At the r²SCAN+U level, maricite NaFePO<sub>4</sub> shows a Fe 3d orbital occupancy per atom of 6.2, a DOS-weighted average of E − E<sub>VBM</sub> over occupied Fe 3d states of -3.25 eV, a P 3p orbital occupancy per atom of 1.1, a DOS-weighted average of E − E<sub>VBM</sub> over occupied P 3p states of -6.31 eV, an O 2p orbital occupancy per atom of 5.1 and a DOS-weighted average of E − E<sub>VBM</sub> over occupied O 2p states of -3.99 eV.

According to r²SCAN+rVV10, C<sub>10</sub>H<sub>12</sub>N<sub>2</sub>O<sub>5</sub> (P2<sub>1</sub>) has a C 2p orbital occupancy per atom of 2.5, a DOS-weighted average of E − E<sub>VBM</sub> over occupied C 2p states of -5.43 eV, a H 1s orbital occupancy per atom of 0.6, a DOS-weighted average of E − E<sub>VBM</sub> over occupied H 1s states of -5.73 eV, an O 2p orbital occupancy per atom of 4.6 and a DOS-weighted average of E − E<sub>VBM</sub> over occupied O 2p states of -3.57 eV.

At the r2SCAN meta-GGA level, Rb2LiPO4 (Cmc21) shows a Rb 4p orbital occupancy per atom of 6.0, a DOS-weighted average of E − E<sub>VBM</sub> over occupied Rb 4p states of -9.18 eV, a P 3p orbital occupancy per atom of 1.1, a DOS-weighted average of E − E<sub>VBM</sub> over occupied P 3p states of -4.43 eV, an O 2p orbital occupancy per atom of 5.2 and a DOS-weighted average of E − E<sub>VBM</sub> over occupied O 2p states of -2.11 eV.

At the r2SCAN meta-GGA level, Nb4ZnC2As (P-6m2) shows an As 4s orbital occupancy per atom of 1.5, an occupied As 4s band center relative to the Fermi level of -12.08 eV, an As 4p orbital occupancy per atom of 3.6 and an occupied As 4p band center relative to the Fermi level of -4.18 eV.

At the r2SCAN meta-GGA level, MnNi<sub>6</sub>Ge (P4/mmm) shows a Mn 3d orbital occupancy per atom of 5.7, an occupied Mn 3d band center relative to the Fermi level of -2.73 eV, a Ni 3d orbital occupancy per atom of 8.8, an occupied Ni 3d band center relative to the Fermi level of -2.19 eV, a Ge 4s orbital occupancy per atom of 1.5 and an occupied Ge 4s band center relative to the Fermi level of -9.91 eV.

According to r2SCAN meta-GGA, Ba2InGa (P4/mmm) has a Ga 4s orbital occupancy per atom of 1.7, an occupied Ga 4s band center relative to the Fermi level of -5.57 eV, a Ga 4p orbital occupancy per atom of 2.6 and an occupied Ga 4p band center relative to the Fermi level of -1.10 eV.

According to r²SCAN+U, Cu2Mg(PO4)2 (P1) has a Cu 3d orbital occupancy per atom of 9.2, a DOS-weighted average of E − E<sub>VBM</sub> over occupied Cu 3d states of -3.44 eV, a P 3p orbital occupancy per atom of 1.0, a DOS-weighted average of E − E<sub>VBM</sub> over occupied P 3p states of -5.49 eV, an O 2p orbital occupancy per atom of 5.1 and a DOS-weighted average of E − E<sub>VBM</sub> over occupied O 2p states of -3.28 eV.

At the r²SCAN+rVV10 level, C<sub>16</sub>H<sub>30</sub>NiO<sub>6</sub> (P-1) shows an O 2p orbital occupancy per atom of 4.7 and a DOS-weighted average of E − E<sub>VBM</sub> over occupied O 2p states of -4.83 eV.

At the r2SCAN meta-GGA level, trigonal NbBiBaO6 (P-31c, No. 163) shows a Ba 5p orbital occupancy per atom of 6.0, a DOS-weighted average of E − E<sub>VBM</sub> over occupied Ba 5p states of -9.80 eV, a Bi 6s orbital occupancy per atom of 1.0, a DOS-weighted average of E − E<sub>VBM</sub> over occupied Bi 6s states of -8.04 eV, a Bi 6p orbital occupancy per atom of 1.0 and a DOS-weighted average of E − E<sub>VBM</sub> over occupied Bi 6p states of -3.61 eV.

At the r2SCAN meta-GGA level, Ca<sub>2</sub>ScPd<sub>3</sub> (P4/mmm) shows a Sc 3d orbital occupancy per atom of 1.7, an occupied Sc 3d band center relative to the Fermi level of -2.47 eV, a Pd 4d orbital occupancy per atom of 9.5 and an occupied Pd 4d band center relative to the Fermi level of -3.12 eV.

At the r2SCAN meta-GGA level, VSb(SeO<sub>3</sub>)<sub>4</sub> (P2<sub>1</sub>/c) shows a V 3d orbital occupancy per atom of 3.0, a DOS-weighted average of E − E<sub>VBM</sub> over occupied V 3d states of -2.18 eV, a Sb 5s orbital occupancy per atom of 0.7, a DOS-weighted average of E − E<sub>VBM</sub> over occupied Sb 5s states of -11.47 eV, a Sb 5p orbital occupancy per atom of 1.0 and a DOS-weighted average of E − E<sub>VBM</sub> over occupied Sb 5p states of -7.68 eV.

According to r2SCAN meta-GGA, Zr5C4 (R-3m) has a Zr 4d orbital occupancy per atom of 2.8, a C 2p orbital occupancy per atom of 3.3 and an occupied C 2p band center relative to the Fermi level of -3.03 eV.

At the r2SCAN meta-GGA level, RuRhSi<sub>2</sub> (Cm) shows a Ru 4d orbital occupancy per atom of 7.5, an occupied Ru 4d band center relative to the Fermi level of -2.95 eV, a Rh 4d orbital occupancy per atom of 8.4, an occupied Rh 4d band center relative to the Fermi level of -3.52 eV, a Si 3p orbital occupancy per atom of 2.6 and an occupied Si 3p band center relative to the Fermi level of -4.93 eV.

At the r²SCAN+rVV10 level, Sr<sub>5</sub>Bi<sub>3</sub>N (I4/mcm) shows a Bi 6s orbital occupancy per atom of 1.8, a DOS-weighted average of E − E<sub>VBM</sub> over occupied Bi 6s states of -9.83 eV, a Bi 6p orbital occupancy per atom of 4.5, a DOS-weighted average of E − E<sub>VBM</sub> over occupied Bi 6p states of -1.24 eV, a N 2p orbital occupancy per atom of 4.8 and a DOS-weighted average of E − E<sub>VBM</sub> over occupied N 2p states of -0.49 eV.

At the r²SCAN+rVV10 level, RbAg<sub>2</sub>VCl<sub>8</sub> (P-1) shows a Cl 3p orbital occupancy per atom of 5.4 and a DOS-weighted average of E − E<sub>VBM</sub> over occupied Cl 3p states of -2.70 eV.

According to r2SCAN meta-GGA, Nd<sub>4</sub>Si<sub>2</sub>O<sub>7</sub>Se<sub>3</sub> (I4<sub>1</sub>/amd) has a Se 4p orbital occupancy per atom of 4.7 and a DOS-weighted average of E − E<sub>VBM</sub> over occupied Se 4p states of -1.60 eV.